Computed values

When a (001) surface slab of BaAgO2 (film thickness ~9 Å, plane indexed on the ordered lattice, K replacing the outermost Ba atoms) is calculated with PBE+D3(BJ), the work function is 4.9 eV.
We ran DFT-LDA on WMoSe4 [C2/m] and found that its formation energy is -0.6 eV/atom.
When the (111) facet of Cs2GeCl6 [Fm-3m] (t_film = 5.7 Å) is calculated with DFT-LDA, the calculated band gap is 2.3 eV.
We ran DFT (PBEsol) on the (001) facet of LuAgSe2 [P212121] (t_film = 13.4 Å) and found that its surface energy is 0.5 J/m2.
We ran DFT (PBE) on MnPO4 [Cmcm] and found that its lattice constant a is 5.288 Å, its lattice constant b is 7.804 Å, its lattice constant c is 6.516 Å, its density is 3.703 g/cm³, its mean distance to the nearest neighbour is 1.604 Å and its mean distance from P to its 4 nearest neighbours is 1.554 Å. Experiment gives MnPO4 (purpurite, Pnma) a density of 3.4 g/cm³.
We ran WC on the (100) surface of orthorhombic MgGeN2 [Pna21] (8.2 Å film) (remark: doubtful: it includes the strain energy of another functional's geometry) and found that its surface energy is 1.9 J/m2.
We ran DFT-LDA on Ge2Si [P3m1] (+4.5% in-plane biaxial strain, (0001)-oriented (pseudocubic {111})) and found that its calculated gap between filled and empty levels is 0.000 eV.
When the neutral Au_Sb defect in Y3Au3Sb4 [I-43d] (40 atoms per supercell, pure elements as reference) is calculated with DFT (PBEsol), the formation energy is 1.3 eV.
When an isolated sheet of Sb2Se2Te [R3m] (2 ML) is calculated with r2SCAN+D3(BJ) (remark: doubtful), the electron affinity is 5.0 eV.
We ran DFT (PBEsol) on a sheet of Al4Te2SeS (remark: doubtful) and found that its ionization energy is 5.0 eV.
We ran DFT (PBE) on ordered Ba0.5Sr0.5MnO3 [P63/mmc] (remark: not the ground state) and found that its density is 5.648 g/cm³, its mean distance to the nearest neighbour is 2.102 Å, its lattice constant a is 5.607 Å, its lattice constant c is 9.305 Å, its mean distance from Sr to its 12 nearest neighbours is 2.871 Å and its mean distance from Ba to its 12 nearest neighbours is 2.821 Å.
We ran r2SCAN meta-GGA on an isolated sheet of ordered In0.5Ga0.5Se [R3m] (3 ML) (remark: doubtful) and found that its ionization energy is 6.0 eV.
We ran rev-vdW-DF2 on the (0001) facet of α-quartz GeO2 [P3221] (t_film = 9.6 Å) and found that its surface energy is 1.0 J/m2.
We ran DFT (PBEsol) on Cs3RbBr2I2 [I4mm] and found that its mean electronic relative permittivity is 3.316, its long-wavelength refractive index (mean over directions) is 1.821 and its birefringence (extraordinary less ordinary index) is -0.007.
When rock-salt ScN [Fm-3m] is calculated with DFT (PBEsol), the lattice constant a is 4.473 Å, the density is 4.378 g/cm³, the mean distance to the nearest neighbour is 2.236 Å and the mean distance from Sc to its 6 nearest neighbours is 2.236 Å. As measured, it has a = 4.505 Å (NaCl type) and a density of 4.21 g/cm³ (cubic, theoretical density).
We ran HSE06 hybrid DFT on the (11-20) facet of ordered In0.5Ga0.5P [P3m1] (t_film = 4.0 Å) and found that its calculated band gap is 2.7 eV. Experimentally, In0.5Ga0.5P (phase not stated) has a band gap of 1.83 eV (p-type layer in tandem cell).
When BaZrAl4SiGe3 [Pm] is calculated with DFT (PBE), the formation energy is -0.2 eV/atom.
When the neutral Nb_Ta defect (site 2 of 2) in Ta2Nb4AsP5 [Cm] (36 atoms per supercell, pure elements as reference) is calculated with SevenNet-l3i5 (machine-learned potential), the formation energy is -0.1 eV.
When the neutral V_N defect (site 3 of 3) in Ti2TaN3 [P-3m1] (48 atoms per supercell, pure elements as reference) is calculated with DFT (PBE) (remark: doubtful: it includes the strain energy of another functional's geometry), the formation energy is 1.8 eV.
We ran DFT-LDA on the (001) surface of Cr3Se4 [C2/m] (11.2 Å film) and found that its work function is 4.9 eV.
We ran MACE-MPA-0 (machine-learned potential) on the neutral O_i defect in Li16Nb2N8O [R-3] (27 atoms per supercell, pure elements as reference) and found that its formation energy is -0.4 eV.
When ordered Hg0.6Zn0.4Se0.4Te0.6 [R3m] is calculated with DFT (PBE), the calculated band gap is 0.0 eV.
We ran DFT (PBEsol) on the (110) facet of ordered Ta0.5Nb0.5Ru [P4/mmm] (t_film = 8.7 Å) and found that its calculated band gap is 0.0 eV.
When the (100) facet of CaHfO2Te [I4mm] (t_film = 5.7 Å) is calculated with DFT (PBE), the work function is 3.3 eV.
When the Ga_Al defect in MoAlB [C2/c] (substitution level 1/10) is calculated with DFT (PBEsol), the lattice constant a is 3.189 Å, the lattice constant b is 13.95 Å, the lattice constant c is 3.094 Å, the mean distance from the doped site to its nearest neighbour is 2.335 Å and the change in volume per atom is -0.061 %.
We ran PET-MAD-S 1.6 (machine-learned potential) on ordered Ga0.5Al0.25In0.25As0.5Sb0.5 [Pm] and found that its volume is 27 Å³/atom.
When ordered In0.5Ga0.5Sb0.5As0.5 [R3m] is calculated with DFT (PBE), the volume is 30 Å³/atom.
When the (100) surface of Al5P4As [I-4] (17.4 Å film) is calculated with PBE+D3(BJ), the electron affinity is 4.6 eV.
We ran r2SCAN meta-GGA on Al8N2As4SbP [Fmm2] and found that its formation energy is -0.6 eV/atom.
We ran DFT (PBE) on the Pb_Sc defect in Sc2Ti2O7 [C2/m] (25% Pb substitution) (remark: doubtful: the moment doesn't fit the electron count, so bands are partly filled on this k-mesh) and found that its calculated widest gap near the Fermi level is 1.746 eV and its calculated gap between filled and empty levels is 0.000 eV.
We ran DFT (PBEsol) on a neutral Xe interstitial in HfTi3O8 [C222] (36-atom cell, from the pure elements) and found that its formation energy is 7.4 eV.
When the (11-20) facet of MgZn2S2Se [P3m1] (t_film = 7.8 Å) is calculated with PBEsol+D3(BJ), the calculated band gap is 2.5 eV.